Computed values

GGA-PBEsol run on BiAg₅Te₆ (C2/m), neutral Te vacancy (site 2 of 2), 36-atom cell, from the pure elements finished: defect formation enthalpy ΔHf = 0.80 eV
HSE06 run on AlLa₂Si (Pmc2₁), neutral Al-on-La antisite (7-fold site), 32-atom cell, from the pure elements (remark: doubtful: it includes the strain energy of another functional's geometry) finished: defect formation enthalpy ΔHf = 2.12 eV
GGA-PBEsol run on LiNaPo (P4/nmm), neutral Po vacancy, 24-atom cell, from the pure elements finished: defect formation enthalpy ΔHf = 3.18 eV
PET-OMat-S (machine-learned potential) run on Sr2Al7Si (P-4m2), neutral Al vacancy (site 4 of 5), 40-atom cell, from the pure elements finished: defect formation enthalpy ΔHf = 0.49 eV
BEEF-vdW run on GaTa₅B₂ (Fmmm), neutral Ga-on-Ta antisite (3-fold site), 32-atom cell, from the pure elements finished: defect formation enthalpy ΔHf = 2.42 eV
GGA-PBEsol run on TlBi2Cl7 (P-1), neutral Tl vacancy, 40-atom cell, from the pure elements finished: defect formation enthalpy ΔHf = 2.79 eV
rev-vdW-DF2 run on In₇Ag₄Au (Amm2), neutral Au-on-In antisite (10-fold site), 24-atom cell, from the pure elements (remark: doubtful: it includes the strain energy of another functional's geometry) finished: defect formation enthalpy ΔHf = -0.07 eV
mBEEF run on Tl2SiSe3 (P-1), neutral Se-on-Tl antisite (8-fold site), 36-atom cell, from the pure elements (remark: doubtful: it includes the strain energy of another functional's geometry) finished: defect formation enthalpy ΔHf = 2.01 eV
GGA-PBEsol run on Cd₅S₂Se₃ (C2), neutral interstitial O atom, 40-atom cell, from the pure elements finished: defect formation enthalpy ΔHf = 0.06 eV
SevenNet-l3i5 (machine-learned potential) run on SnGe₇ (R3), neutral Ge vacancy (site 2 of 3), 32-atom cell, Ge-rich finished: defect formation enthalpy ΔHf = 0.83 eV
r2SCAN+rVV10 run on Cd2Zn5S6Se (R3m), neutral Zn-on-Cd antisite (next to 4 S), 42-atom cell, from the pure elements finished: defect formation enthalpy ΔHf = -0.53 eV
HSE06 run on Nb₄Hf₂CN₅ (P3m1), neutral Hf vacancy (next to 3 C and 3 N), 48-atom cell, from the pure elements (remark: doubtful: it includes the strain energy of another functional's geometry) finished: defect formation enthalpy ΔHf = 4.45 eV
r²SCAN run on Pd₄Mg₃Sb (R3̄m), neutral Mg vacancy (14-fold site), 32-atom cell, from the pure elements finished: defect formation enthalpy ΔHf = 2.01 eV
r²SCAN run on Ga₆P₄SbAs (C222), neutral As-on-P antisite (site 2 of 2), 48-atom cell, from the pure elements finished: defect formation enthalpy ΔHf = 0.08 eV
optB88-vdW run on aluminum selenide (I4₁md), neutral Se vacancy (2-fold site), 30-atom cell, Al-rich (remark: doubtful: it includes the strain energy of another functional's geometry) finished: defect formation enthalpy ΔHf = 1.58 eV
r2SCAN+D3(BJ) run on AlIn₅P₄Sb₂ (Pmm2), neutral Sb-on-In antisite (next to 3 P and 1 Sb), 24-atom cell, from the pure elements finished: defect formation enthalpy ΔHf = 2.22 eV